Formula	Space group	Functional	Result
K2(H6TeO6)(NO3)2·2H2O	P21/c	DFT (r2SCAN)	tellurium 5s occupation number per atom 0.8; tellurium 5s band centre (filled states only, valence band top at zero) -10.97 eV; tellurium 5p occupation number per atom 1.4; tellurium 5p band centre (filled states only, valence band top at zero) -6.54 eV; oxygen 2p occupation number per atom 4.8; oxygen 2p band centre (filled states only, valence band top at zero) -3.20 eV
Tl3Cd2UTe6	C2/m	r²SCAN+rVV10	uranium 5f occupation number per atom 2.9; uranium 5f band centre (filled states only, valence band top at zero) -0.77 eV; tellurium 5s occupation number per atom 1.8; tellurium 5s band centre (filled states only, valence band top at zero) -10.57 eV; tellurium 5p occupation number per atom 4.5; tellurium 5p band centre (filled states only, valence band top at zero) -1.93 eV
La3Pd2Sn4	C2/m	DFT (r2SCAN)	tin 5s occupation number per atom 1.3; EF-referenced center of mass of the occupied Sn 5s partial DOS -7.41 eV; tin 5p occupation number per atom 2.8; EF-referenced center of mass of the occupied Sn 5p partial DOS -2.18 eV
PbTiO4	I41md	DFT (r2SCAN)	lead 6s occupation number per atom 0.9; lead 6s band centre (filled states only, valence band top at zero) -7.19 eV; lead 6p occupation number per atom 0.8; lead 6p band centre (filled states only, valence band top at zero) -3.72 eV; titanium 3d occupation number per atom 1.9; titanium 3d band centre (filled states only, valence band top at zero) -3.12 eV
AgCuRuO4	Imma	r²SCAN+U	oxygen 2p occupation number per atom 4.9; oxygen 2p band centre (filled states only, valence band top at zero) -4.04 eV
RbCo(SO4)2	P-1	r²SCAN+U	rubidium 4p occupation number per atom 6.0; rubidium 4p band centre (filled states only, valence band top at zero) -7.88 eV; cobalt 3d occupation number per atom 6.7; cobalt 3d band centre (filled states only, valence band top at zero) -4.81 eV; sulfur 3p occupation number per atom 1.2; sulfur 3p band centre (filled states only, valence band top at zero) -6.03 eV
MgAu5In4	P1	DFT (r2SCAN)	gold 5d occupation number per atom 9.7; EF-referenced center of mass of the occupied Au 5d partial DOS -4.87 eV; indium 5s occupation number per atom 1.4; EF-referenced center of mass of the occupied In 5s partial DOS -5.33 eV; indium 5p occupation number per atom 2.1; EF-referenced center of mass of the occupied In 5p partial DOS -3.77 eV
Ti2Ir5ZnB2	P4/mbm	DFT (r2SCAN)	titanium 3d occupation number per atom 2.8; EF-referenced center of mass of the occupied Ti 3d partial DOS -2.94 eV; iridium 5d occupation number per atom 8.0; EF-referenced center of mass of the occupied Ir 5d partial DOS -4.13 eV; zinc 3d occupation number per atom 9.9; EF-referenced center of mass of the occupied Zn 3d partial DOS -7.66 eV
Co2Sb3	R-3c	DFT (r2SCAN)	cobalt 3d occupation number per atom 8.1; EF-referenced center of mass of the occupied Co 3d partial DOS -1.83 eV; antimony 5s occupation number per atom 1.7; EF-referenced center of mass of the occupied Sb 5s partial DOS -9.61 eV; antimony 5p occupation number per atom 3.3; EF-referenced center of mass of the occupied Sb 5p partial DOS -3.53 eV
CeIrH4	C2/c	DFT (r2SCAN)	hydrogen 1s occupation number per atom 1.1; hydrogen 1s band centre (filled states only, valence band top at zero) -5.20 eV
Sr3Ni2Cu2Sb4	P-3m1	r²SCAN+rVV10	nickel 3d occupation number per atom 8.9; EF-referenced center of mass of the occupied Ni 3d partial DOS -1.71 eV; copper 3d occupation number per atom 9.8; EF-referenced center of mass of the occupied Cu 3d partial DOS -3.10 eV; antimony 5s occupation number per atom 1.7; EF-referenced center of mass of the occupied Sb 5s partial DOS -9.68 eV
In(NH3)3Cl3	P-1	r²SCAN+rVV10	hydrogen 1s occupation number per atom 0.4; hydrogen 1s band centre (filled states only, valence band top at zero) -6.03 eV; chlorine 3p occupation number per atom 5.6; chlorine 3p band centre (filled states only, valence band top at zero) -0.85 eV